First-principles data

Task: estimate the evGW0 from r2SCAN result for brownmillerite In2Sr2O5 [Ima2].
Answer: evGW0 direct band gap 3.07 eV

Q: What does evGW0 from r2SCAN give for Ti(CO3)2 [Pa-3]?
A: The evGW0 direct band gap is 4.99 eV.

Task: estimate the evGW0 from r2SCAN result for Ca2O2Cl2 [C2/m].
Answer: evGW0 direct band gap 8.00 eV

Q: What does evGW0 from r2SCAN give for W2TiO8 [C2/c]?
A: The evGW0 direct band gap is 4.42 eV.

Q: What does evGW0 from r2SCAN give for NiNa2O2 [Cmc2_1]?
A: The evGW0 direct band gap is 4.06 eV.

Q: What does evGW0 from r2SCAN give for T2-Al2MgC2?
A: The evGW0 direct band gap is 4.17 eV.

Task: estimate the evGW0 from r2SCAN result for MgP2 [Pna2_1].
Answer: evGW0 direct band gap 2.69 eV

Task: estimate the evGW0 from r2SCAN result for BaCd2O3 [Imm2].
Answer: evGW0 direct band gap 2.66 eV